Calculated properties

[PBEsol on r2SCAN+rVV10 geometries] (10-10) slab in vacuum with 6 cation layers cleaved from bulk wurtzite AlN (space group P6_3mc), 3x2 cell, bare film, In-doped at 1 Al sites, cell area 92 Å², dopants at the surface cation sites (remark: not checked against measurements): solution energy (taking up wurtzite InN and giving off wurtzite AlN) = -0.104 eV per In, change on doping in the vacuum-level step (face near the dopants minus far face) = -0.14 eV
[r²SCAN] amorphous Ga-Zn oxide (Ga:Zn = 1:2), Zn atom (neighbours O at 1.92, 2.01 and 2.03 Å; nearest metal Zn at 2.80 Å; 1.88 Å from the defect) at an O vacancy with one H 2.9 Å away (charge 0; as H on metal; the missing O was bonded to 1 Ga and 3 Zn; the metals nearest to the vacant site are Zn at 1.7 Å, Zn at 1.9 Å, Ga at 3.4 Å, Zn at 3.4 Å and Ga at 3.6 Å) (remark: not checked against measurements; a learned potential made the glass; the isotropic part lacks core polarization; this form is never the stable one in HSE06): isotropic ⁶⁷Zn hyperfine coupling = 299 MHz, principal ⁶⁷Zn hyperfine value (smallest in size) = 291 MHz, principal ⁶⁷Zn hyperfine value (middle in size) = 292 MHz, principal ⁶⁷Zn hyperfine value (largest in size) = 316 MHz
[CCSD(T) with measured sublimation enthalpies] reaction 2 WOF4(g) + 3 SiCl4(g) + 6 H2(g) → W(s) + WO2F2(g) + 3 SiF2(g) + 12 HCl(g): reaction enthalpy at 298 K = 8.71 eV
[a mean-field microkinetic model on optB88-vdW//rev-vdW-DF2 (worse than guessing on published processes)] thermal ALD of NiSi on Ni/Si-terminated NiSi(010) (axes b < a < c) from Ni(EtCp)2, then Si2H6, doses: 10 Pa for 2 s then 100 Pa for 10 s, with 5 s purges (remark: this model missed its lab check; growth from the precursor alone may be false; the model has no sink for the precursor's carbon, so any that stays limits growth; unlimited, CVD-like growth from an endless supply of gas, off the film's composition, with solid C favoured; the precursor alone deposits more if its residues can form a compound): net Ni growth per cycle (400 °C) = 1.4 atoms/nm², net Si growth per cycle (400 °C) = 2.8 atoms/nm²
[HSE06] monoclinic HfO2, Si replacing Hf complexed with Sn replacing Hf (Si_Hf–Sn_Hf), charge +1, spin 1/2, about C1 symmetry, nucleus: O with 1 O at 2.14 Å and 3 Hf at 2.14 to 2.18 Å, with the most spin: principal ¹⁷O hyperfine value (smallest in size) = 18.8 MHz, principal ¹⁷O hyperfine value (middle in size) = 19.9 MHz, principal ¹⁷O hyperfine value (largest in size) = -274 MHz, core-polarization part of the isotropic ¹⁷O hyperfine coupling = 84.0 MHz
[HSE06 on r2SCAN geometries] amorphous In-Ga-Zn oxide (In:Ga:Zn = 1:3:6), Zn atom (neighbours O at 1.93, 1.98 and 2.04 Å; nearest metal Zn at 2.80 Å; 1.58 Å from the defect) at an O vacancy with one H 2.4 Å away (charge 0; as H on metal; the missing O was bonded to 1 Ga and 2 Zn; the metals nearest to the vacant site are Zn at 1.6 Å, Ga at 1.8 Å, Ga at 2.7 Å, Zn at 2.9 Å and Zn at 3.4 Å) (remark: not checked against measurements; a learned potential made the glass; the isotropic part lacks core polarization; this form is never the stable one in HSE06): isotropic ⁶⁷Zn hyperfine coupling = 300 MHz, principal ⁶⁷Zn hyperfine value (smallest in size) = 290 MHz, principal ⁶⁷Zn hyperfine value (middle in size) = 290 MHz, principal ⁶⁷Zn hyperfine value (largest in size) = 320 MHz
[r2SCAN+rVV10] α-cristobalite SiO2(101) with 4.9 single silanols per nm², reaction O-BBr2* + H2O → O-BBr(OH)* + HBr (co-reactant's ligand exchange; following O-H* + BBr3 → O-BBr2* + HBr; the grafted B is bonded to one O of the surface), 1.63 nm² cell (remark: so low a frequency is only rough): lower bound on the transition state's imaginary frequency = 163 cm-1
[r2SCAN molecular dynamics] β-Si3N4(0001) surface with 6.0 OH/nm² and 6.0 NH/nm², one impact of a neutral 25 eV Ar atom, impact along the surface normal, b = 1.51 Å relative to H 1.1 Å above the top and b = 0.44 Å relative to H 0.5 Å above the top, slab at 0 K, depths from the host's highest atom, sign negative above it (remark: one trajectory, not a mean): kinetic energy of the slab (at 39.9 fs) = 8.54 eV, kinetic energy of the slab (at 59.6 fs) = 6.59 eV, kinetic energy of the slab (at 94 fs) = 5.62 eV, kinetic energy of the slab (at 122.6 fs) = 8.31 eV, kinetic energy of the slab (at 149.9 fs) = 7.47 eV, kinetic energy of the slab (at 177.1 fs) = 6.85 eV
[PBEsol on r2SCAN geometries] AlOs (Pm-3m, cubic), Sb diffusion by exchange with a vacancy, substitutional on the Os site, paired with an Os vacancy, chemical potentials limited by the elemental phases or spontaneous vacancy formation, competing compounds neglected (remark: the same calculation in r2SCAN missed its lab check; an upper bound; diffusion in real samples may be far faster): activation energy of diffusion with equilibrium vacancies (Os-rich) = 4.34 eV, activation energy of diffusion with equilibrium vacancies (Al-rich) = 3.63 eV
[HSE06-D3//r2SCAN+rVV10] SiH2(NHtBu)2 adsorbed on bare GaN(10-10), molecularly adsorbed at 0.55 per nm² (remark: not checked against measurements; partly dissociated, with a bond stretched by over 18%): adsorption energy (negative if bound) = -4.12 eV
[RPBE on rescaled r2SCAN geometries] AlV2C (P63/mmc, hexagonal), Cl at a vacancy trap on the V sublattice (remark: not checked against measurements): log10 of the vacancies per host atom needed to trap half of the Cl (100 °C) = -48.4, log10 of the vacancies per host atom needed to trap half of the Cl (400 °C) = -27.4, log10 of the vacancies per host atom needed to trap half of the Cl (800 °C) = -17.7
[PBEsol] cluster of 2 Pt atoms on a MoTe2 monolayer, prior to any reaction with the substrate (remark: the same calculation in r2SCAN+rVV10 missed its lab check): energy of the heaped or upright form less the flat-lying form = 1.03 eV
[r2SCAN+rVV10] O/Ru(0001) at θ = 1/4 ML, hcp hollow sites, (2×2), gain peak (mostly the umbrella of CH3 bonded to Si) in the infrared difference spectrum (after less before, reacting groups only, field normal to the surface, 20 cm-1 line width) of the step SiMe3(NMe2) → SiMe3* + NMe2*, 1.0 nm² supercell (remark: such values missed their lab check in r2SCAN+rVV10; the product may have lower forms): harmonic wavenumber = 1265 cm-1
[PBEsol + harmonic transition-state theory on rescaled r2SCAN geometries and vibrations] Ta2C (P-3m1, trigonal), N_i migration, parallel to the (001) plane, where diffusion is fastest, p(N2) = 1 bar, dilute limit, compound formation neglected (remark: not checked against measurements; one saddle of the network is mostly a move of host atoms, with an assumed prefactor; beyond the dilute limit, so only a formal value): log10 of the permeability in atoms/(m s) (100 °C) = 3.0, log10 of the permeability in atoms/(m s) (400 °C) = 9.6, log10 of the permeability in atoms/(m s) (800 °C) = 12.7
[r²SCAN] an O vacancy near the interface of orthorhombic HfO2(100) on amorphous Al2O3, 1.3 Å into the amorphous Al2O3 from interface 1, at a site bonded to 3 Al (remark: one site in one model; includes a wider rearrangement of the stack; not converged with the cell's size; a lower structure may be missing; the same calculation in HSE06 missed its lab check): effective correlation energy U (charge +1) = -1.00 eV
[PBEsol on r2SCAN geometries] HfN (Fm-3m), Ge migration by the vacancy mechanism, on N's site, paired with a vacancy of N (remark: not checked against measurements; activation energies built on it missed their lab check): migration barrier (in all three dimensions) = 3.69 eV, top of the highest hop in which the guest moves (above the lowest guest-vacancy pair) = 3.69 eV
[r²SCAN] amorphous mixed oxide of indium, gallium and zinc in the atomic proportions 10:1:1, O atom (bonded to 4 In at 2.12 to 2.24 Å) (the higher in coupling of 2 such), no defects, quench #5 (remark: such values missed their lab check; a learned potential made the glass): quadrupole coupling C_Q of ¹⁷O = 1.76 MHz, field-gradient asymmetry η = 0.39
[PBE0-D3(BJ)//ωB97X-D3(BJ)] gas-phase oxidative addition of SiHCl3 to PtCl2(CO) to form PtH(SiCl3)Cl2(CO) (remark: the same calculation in ωB97M-V missed its lab check on activation energies): activation enthalpy at 298 K (from separated reactants, singlet path) = -34.6 kJ/mol
[PBEsol + harmonic transition-state theory on rescaled r2SCAN geometries and vibrations] NiSi2 (Fm-3m, cubic), C_i migration (remark: not checked against measurements; most of the impurity would be trapped at vacancies, so a measured diffusivity would be lower): log10 of the diffusivity in m²/s (100 °C) = -13.2, log10 of the diffusivity in m²/s (400 °C) = -10.3, log10 of the diffusivity in m²/s (800 °C) = -8.9, activation energy of diffusion (Arrhenius slope at 400 °C) = 0.49 eV, log10 of the diffusion prefactor D0 in m²/s (400 °C) = -6.6
[LC-ωPBE-D3(BJ)/SMD//B3LYP-D4] Si–Si bond scission by HF2⁻ in water for the silicon model cluster Si(SiH3)(OH)2–SiH3, associative pathway, 6 additional explicit waters, etchant concentration 1 mol/L (remark: this method missed its lab check): Gibbs energy barrier at 25 °C (largest rise from the reactants or any minimum reached first) = 73.2 kJ/mol, log10 of the Eyring rate per bond in s⁻¹ (25 °C, 1 mol/L of etchant) = 0.0
[LC-ωPBE-D3(BJ)/SMD//B3LYP-D4] aqueous-phase OH⁻ attack cleaving the B–O linkage of a B(OH)2-OSi(OH)3 cluster representing borosilicate glass, associative pathway, 6 additional explicit waters, etchant concentration 1 mol/L (remark: this method missed its lab check; the change with temperature is unreliable): log10 of the Eyring rate per bond in s⁻¹ (80 °C, 1 mol/L of etchant) = 6.0
[PBEsol on HSE06 geometries] antiferrodistortive TiSrO3, Al replacing Ti complexed with a vacancy on the O sublattice (Al_Ti–V_O), charge +2, spin 1/2, on the O site with 4 Sr and 2 Ti at a mean 2.49 Å, about C1 symmetry, nucleus: Sr with 11 O at 2.64 to 2.80 Å, 2.67 Å from the atom with the most spin (remark: some of the distortion may be the host's own; the isotropic part lacks core polarization): isotropic ⁸⁷Sr hyperfine coupling a = 3.63 MHz, axial ⁸⁷Sr hyperfine coupling b (A∥ = a + 2b) = 0.23 MHz
[HSE06] alpha-Al2O3, interstitial Rh atom (Rh_i), ground-state structure at each charge state q (remark: the supercell may bias an open shell's anisotropy; not checked against measurements): change in formation energy at a hydrostatic volume change of -1.5% (charge +2, Fermi level at the valence band top) = 407 meV, change in formation energy at a hydrostatic volume change of +1.5% (charge +2, Fermi level at the valence band top) = -394 meV, change in formation energy at -2% biaxial strain in the (001) plane (charge +2, Fermi level at the valence band top) = 743 meV, change in formation energy at +2% biaxial strain in the (001) plane (charge +2, Fermi level at the valence band top) = -288 meV, change in formation energy at -1% strain under uniaxial stress along [100] in the most favourable orientation (charge +2, Fermi level at the valence band top) = 115 meV, change in formation energy at +1% strain under uniaxial stress along [100] in the most favourable orientation (charge +2, Fermi level at the valence band top) = -80 meV
[harmonic transition-state theory on optB88-vdW//rev-vdW-DF2] the reaction Ir(cod)(Cp)* + O* → Ir(cyclo[CCH2CH2CHCHCH2CH2CH])(Cp)* + OH* on Ir(100), cod: 1,5-cyclooctadiene (remark: the same calculation in rev-vdW-DF2 missed its lab check on barriers; a lower path, on which other bonds change too, may exist; a much lower path may exist): log10 of the forward rate constant in s⁻¹ (200 °C, per site at unit coverages) = -4.4, log10 of the forward rate constant in s⁻¹ (300 °C, per site at unit coverages) = -1.4, log10 of the forward rate constant in s⁻¹ (400 °C, per site at unit coverages) = 0.7